Calculated properties

When W<sub>Hf</sub>-Si<sub>Hf</sub> in monoclinic hafnium oxide (charge +1, C1 symmetry, local vibrational mode: the highest of 2, mainly a stretch of O-Si) is calculated with DFT (r2SCAN) (remark: its lab check passed, but had no case like this), the harmonic vibrational frequency is 949 1/cm, the ω<sub>harm</sub> (defect ²⁸Si → ³⁰Si) is 943 1/cm and the ¹⁸O-labelled mode wavenumber in the harmonic approximation (label replacing one ¹⁶O at 1.64 Å from the Si of the defect) is 910 1/cm.
When the band of the antisymmetric deformation of GeH3 bonded to Si (4 modes per cell) at the reacting site after the step Ge2H6(g) → GeH3* + GeH3* (at an adatom and the nearest rest atom (bare Si and bare Si)) on bare Si(111)-2×2 with adatoms (in-plane cell area of 1.5 nm²) is calculated with r2SCAN+rVV10 (remark: the product may have lower forms), the mean harmonic wavenumber weighted by IR intensity is 874 1/cm and the harmonic wavenumber with deuterium substituted for hydrogen is 621 1/cm.
When the band of the bend of OH bonded to Si (mixed with the Si-O stretch of OH bonded to Si; motion of the slab's own bonds; the lower in wavenumber of 2 such; 4 modes per cell) at the reacting site before the step Ge-O-H* + HfCl4 → Ge-O-HfCl3* + HCl (earlier: GeCl4 binds at O-H and loses Cl as HCl, then H2O replaces the grafted group's Cl with OH, releasing HCl (three times)) on (101)-oriented alpha-cristobalite SiO<sub>2</sub> with 4.9 Q3 Si-OH surface sites per nm² (in-plane cell area of 1.6 nm²) is calculated with rev-vdW-DF2 (remark: such values missed their lab check in r2SCAN+rVV10), the mean harmonic wavenumber weighted by IR intensity is 960 1/cm.
When the band of the S-H stretch of weakly hydrogen-bonded SH2 bonded to Zn (the 2nd highest in wavenumber of 3 such; one mode per cell) at the reacting site before the step S-H* + SiMe3(NMe2) → S-SiMe3* + HNMe2 on ZB ZnS(110) at a coverage of 1 H<sub>2</sub>S per top-layer Zn (2/3 as H<sub>2</sub>S*, 1/3 as SH* + H*) (in-plane cell area of 1.2 nm²) is calculated with rev-vdW-DF2, the harmonic frequency is 2286 1/cm.
We ran DFT-PBEsol on the band of the torsion of CH3 bonded to three Mo (mixed with the rock of CH3 bonded to three Mo; one mode per cell) at the reacting site before the step Me* + H* → CH4 (earlier: CH4 dissociates at a bond to H) on bare Mo(110) (1.1 nm² cell) (remark: such values missed their lab check in r2SCAN+rVV10) and found that its harmonic frequency is 478 1/cm.
When P on Si's site next to interstitial F in 4H-SiC (space group P63mc) (4H polytype, charge 0, Cs symmetry, local vibrational mode: the highest of 2 found about its light atoms, mostly of atoms other than the defect's P and F, in a phonon gap) is calculated with RPBE at r2SCAN's lattice (remark: its lab check passed, but had no case like this; further local modes may be missing), the harmonic vibrational frequency is 695 1/cm.
When N<sub>O</sub>-Ga<sub>In</sub> in bixbyite indium oxide (charge +2, C1 symmetry, local vibrational mode: the highest of 2, mainly a stretch of O-N) is calculated with DFT (r2SCAN) (remark: its lab check passed, but had no case like this), the harmonic vibrational frequency is 1051 1/cm, the harmonic wavenumber after ¹⁴N → ¹⁵N isotopic substitution at the defect N atom is 1033 1/cm and the ¹⁸O-labelled mode wavenumber in the harmonic approximation (label replacing one ¹⁶O at 1.37 Å from the N of the defect) is 1023 1/cm.
When the band of the bend of OH bonded to three La (mixed with the bend of OH bonded to Hf and La; the 2nd highest in wavenumber of 4 such; one mode per cell) at the reacting site after the step O-H* + O-HfCl3* → (O)2HfCl2* + HCl (earlier: HfCl4 binds at O-H and loses Cl as HCl) on hexagonal La<sub>2</sub>O<sub>3</sub>(0001) hydroxylated to 10.0 OH groups per nm² (in-plane cell area of 1.2 nm²) is calculated with DFT-PBEsol (remark: such values missed their lab check in r2SCAN+rVV10; one of several forms of this termination; the product may have lower forms), the harmonic frequency is 824 1/cm.
We ran RPBE at r2SCAN's lattice on Zr<sub>Y</sub>-Si<sub>Y</sub> in cubic yttrium oxide (space group #206) (charge -1, C1 symmetry, local vibrational mode: the highest of 2 found about its light atoms, mainly a stretch of O-Si) (remark: its lab check passed, but had no case like this) and found that its harmonic vibrational frequency is 728 1/cm.
We ran rev-vdW-DF2 on the band of the antisymmetric C-H stretch of CH3 bonded to Al and Rh (2 modes per cell) at the reacting site after the step AlMe3 → AlMe2* + Me* on bare (111)-oriented Rh (in-plane cell area of 1.0 nm²) (remark: such values missed their lab check in r2SCAN+rVV10; the product may have lower forms) and found that its mean harmonic wavenumber weighted by IR intensity is 2923 1/cm.
When the H<sub>i</sub> defect in hexagonal germanium dioxide (charge +1, C1 symmetry, local vibrational mode: the highest of 3, mainly a stretch of O-H) is calculated with RPBE at r2SCAN's lattice (remark: rough, as the stretch pulls hard on its neighbours), the harmonic vibrational frequency is 3216 1/cm.
We ran PBEsol at r2SCAN's lattice on N<sub>i</sub>-N<sub>i</sub> in aluminum nitride (charge +2, Cs symmetry, local vibrational mode: the 2nd highest of 4, shared by the defect's N and N) and found that its harmonic vibrational frequency is 1338 1/cm.
When Ge on C's site next to interstitial C in C (space group Fd-3m) (charge +1, C1 but nearly Cs symmetry, local vibrational mode: the 2nd highest of 3 found about its light atoms) is calculated with DFT (r2SCAN), the harmonic vibrational frequency is 1657 1/cm, the ω<sub>harm</sub> (¹²C → ¹³C at the defect's C) is 1627 1/cm and the harmonic vibrational frequency with carbon-13 substituted for carbon-12 at a neighboring site 1.35 Å from the defect's carbon atom is 1639 1/cm.
We ran PBEsol at r2SCAN's lattice on a vacancy of F next to interstitial H in CaF2 (space group Fm-3m) (charge 0, Td symmetry, local vibrational mode: the only one, 3-fold degenerate) (remark: the H fills the vacancy) and found that its harmonic vibrational frequency is 915 1/cm.
When the band of the antisymmetric deformation of CH3 bonded to Ir (mixed with the umbrella of CH3 bonded to N; antisymmetric deformation of CH3 bonded to Si; 2 modes per cell) at the reacting site after the step SiMe3* → SiMe2* + Me* (earlier: SiMe3(NMe2) dissociates at its bond to NMe2) on bare (111)-oriented Ir (in-plane cell area of 1.0 nm²) is calculated with rev-vdW-DF2 (remark: such values missed their lab check in r2SCAN+rVV10; the product may have lower forms), the mean harmonic wavenumber weighted by IR intensity is 1390 1/cm.
We ran rev-vdW-DF2 on the band of the symmetric C-H stretch of CH3 bonded to Al (2 modes per cell) at the reacting site after the step O-SiMe3* + AlMe3 → O-AlMe2* + SiMe4 (earlier: SiMe3(NMe2) binds at O-H and loses NMe2 as HNMe2) on hydroxylated α-Al<sub>2</sub>O<sub>3</sub>(0001) (15.3 bridging OH/nm²) (in-plane cell area of 1.4 nm²) (remark: such values missed their lab check in r2SCAN+rVV10; the product may have lower forms) and found that its mean harmonic wavenumber weighted by IR intensity is 2896 1/cm.
When N<sub>O</sub>-Al<sub>Sn</sub> in rutile tin dioxide (charge +4, C1 symmetry, local vibrational mode: the 3rd highest of 6 found about its light atoms, mainly a stretch of O-Al) is calculated with HSE06 at r2SCAN's lattice (remark: its lab check passed, but had no case like this; the defect has a further local mode, which wasn't calculated), the harmonic vibrational frequency is 859 1/cm.
When H<sub>i</sub>-Mg<sub>B</sub> in cubic boron nitride (space group #216) (charge -2, Cs symmetry, local vibrational mode: the highest of 3, mainly a stretch of B-H) is calculated with PBEsol at r2SCAN's lattice (remark: rough, as the stretch pulls hard on its neighbours), the harmonic vibrational frequency is 2615 1/cm.
When N<sub>P</sub>-Cd<sub>Ga</sub> in gallium phosphide (charge -1, C3v symmetry, local vibrational mode: the 2nd highest of 2) is calculated with DFT (r2SCAN), the harmonic vibrational frequency is 441 1/cm, the harmonic vibrational frequency (64-site supercell, single k-point) is 450 1/cm and the harmonic wavenumber after ¹⁴N → ¹⁵N isotopic substitution at the defect N atom is 429 1/cm.
When the band of the bend of NH bonded to two Si (the higher in wavenumber of 2 such; 3 modes per cell) at the reacting site before the step N-H* + HfI4 → N-HfI3* + HI on β-phase Si<sub>3</sub>N<sub>4</sub> (0001) surface with areal densities of 6.0 NH<sub>2</sub>/nm² and 6.0 NH/nm² (in-plane cell area of 1.5 nm²) is calculated with DFT-PBEsol (remark: such values missed their lab check in r2SCAN+rVV10), the mean harmonic wavenumber weighted by IR intensity is 1192 1/cm.
We ran DFT (r2SCAN) on Be<sub>Ga</sub>-Al<sub>Ga</sub> in gallium nitride (charge 0, Cs symmetry, local vibrational mode: the 6th highest of 8, in a phonon gap) (remark: its lab check passed, but had no case like this) and found that its harmonic vibrational frequency is 395 1/cm.
We ran DFT (r2SCAN) on H<sub>i</sub>-Si<sub>In</sub> in indium phosphide (charge 0, C3v symmetry, local vibrational mode: the highest of 7, mainly a stretch of Si-H) and found that its harmonic vibrational frequency is 1915 1/cm, its harmonic vibrational frequency (64-site supercell, single k-point) is 1908 1/cm, its harmonic frequency with the defect's H replaced by D is 1373 1/cm and its ω<sub>harm</sub> (defect ²⁸Si → ³⁰Si) is 1913 1/cm.
We ran rev-vdW-DF2 on the band of the skeletal bend at Mo bonded to Cl, Ge and two O (one mode per cell) at the reacting site after the step Ge-H* + MoO2Cl2 → Ge-MoO2Cl* + HCl on Ge(111) with 100% of its topmost atoms present as Ge–H (one H each) (in-plane cell area of 1.2 nm²) (remark: the product may have lower forms) and found that its harmonic frequency is 314 1/cm.
When the band of the antisymmetric deformation of CH3 bonded to N (the higher in wavenumber of 2 such; 3 modes per cell) at the reacting site after the step Si-H* + Hf(NEtMe)4 → Si-Hf(NEtMe)3* + HNEtMe on (2×1)-reconstructed Si<sub>0.5</sub>Ge<sub>0.5</sub>(100) surface with each dimer atom capped by a single H (in-plane cell area of 1.2 nm²) is calculated with rev-vdW-DF2 (remark: one random arrangement of the alloy; the product may have lower forms), the mean harmonic wavenumber weighted by IR intensity is 1451 1/cm.
When C on As's site next to S on As's site in zinc-blende GaAs (space group F-43m) (charge 0, Cs symmetry, local vibrational mode: the 2nd highest of 3) is calculated with PBEsol at r2SCAN's lattice, the harmonic vibrational frequency (64-site supercell, single k-point) is 567 1/cm.
When the band of the symmetric Ru-Ti stretch of Ti bonded to two Cl and four Ru (mixed with the symmetric Ti-Cl stretch of Cl bonded to Ru and Ti; one mode per cell) at the reacting site after the step TiCl3* → TiCl2* + Cl* (earlier: TiCl4 dissociates at its bond to Cl) on bare (0001)-oriented Ru (in-plane cell area of 1.0 nm²) is calculated with r2SCAN+rVV10 (remark: such values missed their lab check in r2SCAN+rVV10; the product may have lower forms), the harmonic frequency is 317 1/cm.
When Sr<sub>La</sub>-N<sub>O</sub> in rhombohedral perovskite lanthanum aluminate (charge +2, C1 symmetry, local vibrational mode: the 2nd highest of 3 found about its light atoms, mainly a stretch of O-N) is calculated with RPBE at r2SCAN's lattice (remark: its lab check passed, but had no case like this), the harmonic vibrational frequency is 872 1/cm.
We ran DFT-PBEsol on the band of the bend of OH bonded to In and Zn (the higher in wavenumber of 2 such; one mode per cell) at the reacting site after the step O-H* + O-AlMe2* → (O)2AlMe* + CH4 (earlier: AlMe3 monomer binds at O-H and loses Me as CH4) on amorphous InGaZnO4 with 6.9 OH per nm² (1.2 nm² cell) (remark: such values missed their lab check in r2SCAN+rVV10; one small patch, and a learned potential made the glass; another conformer than in r2SCAN+rVV10; the product may have lower forms) and found that its harmonic frequency is 928 1/cm.